Calculations on Cr2Co3Ir3 (Pm) with r2SCAN yield a mean Bader basin volume (Cr) of 9.3 Å³, a mean Bader basin volume (Co) of 10.7 Å³ and a mean Bader basin volume (Ir) of 17.0 Å³.
With r2SCAN, we obtain for ScMnFe (Imma) a mean Bader basin volume (Sc) of 11.5 Å³, a mean Bader basin volume (Mn) of 17.1 Å³ and a mean Bader basin volume (Fe) of 17.9 Å³.
Calculations on C22H32N4O4 (P-1) with r²SCAN+rVV10 yield a mean Bader basin volume (C) of 9.1 Å³, a mean Bader basin volume (H) of 5.6 Å³, a mean Bader basin volume (O) of 16.8 Å³ and a mean Bader basin volume (N) of 14.0 Å³.
With r²SCAN+U, we obtain for BaDy2NiO5 (Immm) a mean Bader basin volume (Ba) of 22.9 Å³, a mean Bader basin volume (Dy) of 13.3 Å³, a mean Bader basin volume (Ni) of 8.5 Å³ and a mean Bader basin volume (O) of 13.0 Å³.
With r2SCAN, we obtain for BaTi2As2 (I4/mmm) a mean Bader basin volume (Ba) of 27.6 Å³, a mean Bader basin volume (Ti) of 13.0 Å³ and a mean Bader basin volume (As) of 32.3 Å³.
With r2SCAN, we obtain for BaPd2SnS4 (C2) a mean Bader basin volume (Ba) of 26.9 Å³, a mean Bader basin volume (Pd) of 19.5 Å³, a mean Bader basin volume (Sn) of 16.7 Å³ and a mean Bader basin volume (S) of 25.4 Å³.
Calculations on Ir2ZnB (P63/mmc) with r2SCAN yield a mean Bader basin volume (Ir) of 15.9 Å³, a mean Bader basin volume (Zn) of 11.4 Å³ and a mean Bader basin volume (B) of 5.7 Å³.
With r2SCAN, we obtain for LaAuIn4 (Cmcm) a mean Bader basin volume (La) of 25.0 Å³, a mean Bader basin volume (Au) of 26.0 Å³ and a mean Bader basin volume (In) of 24.9 Å³.
With r2SCAN, we obtain for TiRhPtCu (Pmmm) a mean Bader basin volume (Ti) of 8.9 Å³, a mean Bader basin volume (Rh) of 16.4 Å³, a mean Bader basin volume (Pt) of 18.8 Å³ and a mean Bader basin volume (Cu) of 11.1 Å³.
With r2SCAN, we obtain for Ba6CuAu3 (P21/m) a mean Bader basin volume (Ba) of 40.4 Å³, a mean Bader basin volume (Cu) of 39.0 Å³ and a mean Bader basin volume (Au) of 44.8 Å³.
With r2SCAN, we obtain for Y2Ir4Ga3Sn (P-4m2) a mean Bader basin volume (Y) of 15.5 Å³, a mean Bader basin volume (Ir) of 24.4 Å³, a mean Bader basin volume (Ga) of 13.5 Å³ and a mean Bader basin volume (Sn) of 18.2 Å³.
With r2SCAN, we obtain for Ba4Ir3Ag (Pm) a mean Bader basin volume (Ba) of 29.4 Å³, a mean Bader basin volume (Ir) of 33.4 Å³ and a mean Bader basin volume (Ag) of 29.6 Å³.
Calculations on Hf2SnP (R3m) with r2SCAN yield a mean Bader basin volume (Hf) of 15.6 Å³, a mean Bader basin volume (Sn) of 29.1 Å³ and a mean Bader basin volume (P) of 21.5 Å³.
Calculations on TlPd2F8 (C2/c) with r2SCAN yield a mean Bader basin volume (Tl) of 16.3 Å³, a mean Bader basin volume (Pd) of 13.0 Å³ and a mean Bader basin volume (F) of 14.6 Å³.
With r2SCAN, we obtain for LaNi2Sn2 (P4/nmm) a mean Bader basin volume (La) of 22.4 Å³, a mean Bader basin volume (Ni) of 16.7 Å³ and a mean Bader basin volume (Sn) of 22.9 Å³.
Calculations on Y5Pt2Bi (I4/mcm) with r2SCAN yield a mean Bader basin volume (Y) of 18.6 Å³, a mean Bader basin volume (Pt) of 34.9 Å³ and a mean Bader basin volume (Bi) of 45.4 Å³.
Calculations on Ag2MnSbSe4 (Pmn21) with r²SCAN+rVV10 yield a mean Bader basin volume (Ag) of 23.5 Å³, a mean Bader basin volume (Mn) of 15.1 Å³, a mean Bader basin volume (Sb) of 26.2 Å³ and a mean Bader basin volume (Se) of 31.8 Å³.
With r²SCAN+rVV10, we obtain for Hg2CdTe3 (Cc) a mean Bader basin volume (Hg) of 29.9 Å³, a mean Bader basin volume (Cd) of 24.8 Å³ and a mean Bader basin volume (Te) of 41.2 Å³.
With r2SCAN, we obtain for PdSnAs (P21/c) a mean Bader basin volume (Pd) of 18.6 Å³, a mean Bader basin volume (Sn) of 21.4 Å³ and a mean Bader basin volume (As) of 21.4 Å³.
With r²SCAN+rVV10, we obtain for La3GaN (Imma) a mean Bader basin volume (La) of 24.9 Å³, a mean Bader basin volume (Ga) of 39.1 Å³ and a mean Bader basin volume (N) of 14.4 Å³.
Calculations on BaCuSF (P4/nmm) with r2SCAN yield a mean Bader basin volume (Ba) of 23.6 Å³, a mean Bader basin volume (Cu) of 13.1 Å³, a mean Bader basin volume (S) of 24.8 Å³ and a mean Bader basin volume (F) of 14.4 Å³.
With r2SCAN, we obtain for MoMnPt2 (P4/mmm) a mean Bader basin volume (Mo) of 13.1 Å³, a mean Bader basin volume (Mn) of 10.6 Å³ and a mean Bader basin volume (Pt) of 18.1 Å³.
With r²SCAN+rVV10, we obtain for C8H8Cl2CuNO2 (P-1) a mean Bader basin volume (N) of 12.9 Å³, a mean Bader basin volume (H) of 4.7 Å³, a mean Bader basin volume (Cu) of 12.3 Å³, a mean Bader basin volume (C) of 9.3 Å³, a mean Bader basin volume (O) of 16.9 Å³ and a mean Bader basin volume (Cl) of 31.1 Å³.
With r2SCAN, we obtain for AgIn5 (P4/mmm) a mean Bader basin volume (Ag) of 20.8 Å³ and a mean Bader basin volume (In) of 25.0 Å³.